DFT results

With r2SCAN+rVV10, we obtain for orthorhombic LiBiCdGeTe4 (space group Pmmm) a crystal density of 6.71 g/cm³, a decomposition energy ΔEd (compound minus competing phases) of 108 meV/atom, a cohesive energy Ec of 2.80 eV/atom and a density of states at the Fermi level of 0.06 per eV per atom.

Calculations on rhombohedral SrNi2(PO4)2 (space group R-3) with r2SCAN+U yield a crystal density of 4.50 g/cm³ and a decomposition energy ΔEd (compound minus competing phases) of -3 meV/atom.

Calculations on trigonal CaBe4CN2 (space group P-3m1) with DFT (r2SCAN) yield a crystal density of 2.88 g/cm³, a decomposition energy ΔEd (compound minus competing phases) of 234 meV/atom and a cohesive energy Ec of 4.98 eV/atom.

Calculations on Li4O (space group P4/nmm) with DFT (r2SCAN) yield a crystal density of 1.11 g/cm³, a decomposition energy ΔEd (compound minus competing phases) of 21 meV/atom, a cohesive energy Ec of 3.00 eV/atom and a density of states at the Fermi level of 0.20 per eV per atom.

With DFT (r2SCAN), we obtain for monoclinic Ga8C (space group C2) a crystal density of 5.75 g/cm³ and a decomposition energy ΔEd (compound minus competing phases) of 33 meV/atom.

With SCAN, we obtain for tetragonal K4CaRhNb4O15 (space group P4/m) a crystal density of 4.85 g/cm³ and a density of states at the Fermi level of 0.03 per eV per atom.

With DFT (r2SCAN), we obtain for YNiSn (space group Pnma) a crystal density of 7.28 g/cm³, a decomposition energy ΔEd (compound minus competing phases) of -40 meV/atom, a cohesive energy Ec of 4.72 eV/atom and a density of states at the Fermi level of 0.52 per eV per atom.

With DFT (r2SCAN), we obtain for orthorhombic LiFe2Ge (space group Pmmn) a crystal density of 6.36 g/cm³, a decomposition energy ΔEd (compound minus competing phases) of 130 meV/atom, a cohesive energy Ec of 3.75 eV/atom and a density of states at the Fermi level of 0.40 per eV per atom.

Calculations on orthorhombic ScHfGe2N5 (space group Pnma) with DFT (r2SCAN) yield a crystal density of 6.08 g/cm³ and a cohesive energy Ec of 5.69 eV/atom.

With DFT (r2SCAN), we obtain for triclinic SrW2O7 (space group P1) a crystal density of 6.47 g/cm³, a decomposition energy ΔEd (compound minus competing phases) of 26 meV/atom and a cohesive energy Ec of 6.40 eV/atom.

Calculations on orthorhombic NpPd2Sb (space group Pnma) with r2SCAN+rVV10 yield a crystal density of 11.66 g/cm³, a decomposition energy ΔEd (compound minus competing phases) of 44 meV/atom, a cohesive energy Ec of 4.89 eV/atom and a density of states at the Fermi level of 0.26 per eV per atom.

With r2SCAN+rVV10, we obtain for trigonal ScAlP2 (space group P3m1) a crystal density of 2.84 g/cm³, a cohesive energy Ec of 4.92 eV/atom and a density of states at the Fermi level of 0.126 per eV per atom.

With DFT (r2SCAN), we obtain for orthorhombic In3Ge2 (space group Cmcm) a crystal density of 6.36 g/cm³, a cohesive energy Ec of 2.91 eV/atom and a density of states at the Fermi level of 0.27 per eV per atom.

Calculations on triclinic LaBi2ScO6 (space group P1) with r2SCAN+rVV10 yield a crystal density of 7.87 g/cm³, a decomposition energy ΔEd (compound minus competing phases) of 43 meV/atom and a cohesive energy Ec of 5.64 eV/atom.

Calculations on cubic AlTa3N6 (space group Ia-3) with DFT (r2SCAN) yield a crystal density of 9.77 g/cm³, a decomposition energy ΔEd (compound minus competing phases) of 89 meV/atom and a cohesive energy Ec of 6.88 eV/atom.

Calculations on hexagonal Ca2Sn (space group P63/mmc) with DFT (r2SCAN) yield a crystal density of 3.67 g/cm³, a cohesive energy Ec of 3.22 eV/atom and a density of states at the Fermi level of 0.091 per eV per atom. Measurements on Ca2Sn (Pnma) find a density of 3.47 g/cm³ (single crystal, 273 K).

Calculations on monoclinic Mg2Fe2Se5 (space group P21/m) with r2SCAN+rVV10 yield a crystal density of 4.59 g/cm³, a decomposition energy ΔEd (compound minus competing phases) of 76 meV/atom, a cohesive energy Ec of 3.79 eV/atom and a density of states at the Fermi level of 0.14 per eV per atom.

Calculations on cubic Fe3PdN (space group Pm-3m) with DFT (r2SCAN) yield a crystal density of 8.41 g/cm³, a decomposition energy ΔEd (compound minus competing phases) of -31 meV/atom, a cohesive energy Ec of 4.73 eV/atom and a density of states at the Fermi level of 0.66 per eV per atom.

With r2SCAN+U, we obtain for trigonal CoZrRuO6 (space group P-31c) a crystal density of 6.15 g/cm³ and a decomposition energy ΔEd (compound minus competing phases) of 170 meV/atom.

Calculations on tetragonal CuVN2 (space group I-42d) with DFT (r2SCAN) yield a crystal density of 5.45 g/cm³, a cohesive energy Ec of 5.09 eV/atom and a density of states at the Fermi level of 0.033 per eV per atom.

With r2SCAN+rVV10, we obtain for trigonal BiAlRuTe5 (space group P-3m1) a crystal density of 6.90 g/cm³, a decomposition energy ΔEd (compound minus competing phases) of 164 meV/atom, a cohesive energy Ec of 3.43 eV/atom and a density of states at the Fermi level of 0.22 per eV per atom.

Calculations on AgScMoO5 (space group P212121) with DFT (r2SCAN) yield a crystal density of 4.83 g/cm³, a decomposition energy ΔEd (compound minus competing phases) of 57 meV/atom and a cohesive energy Ec of 5.61 eV/atom.

With DFT (r2SCAN), we obtain for hexagonal FeOs4AlB2 (space group P-6m2) a crystal density of 14.92 g/cm³, a decomposition energy ΔEd (compound minus competing phases) of 165 meV/atom, a cohesive energy Ec of 6.74 eV/atom and a density of states at the Fermi level of 0.51 per eV per atom.

Calculations on trigonal Y2RuO6 (space group P-3m1) with DFT (r2SCAN) yield a crystal density of 5.87 g/cm³, a decomposition energy ΔEd (compound minus competing phases) of 169 meV/atom, a cohesive energy Ec of 5.97 eV/atom and a density of states at the Fermi level of 0.25 per eV per atom.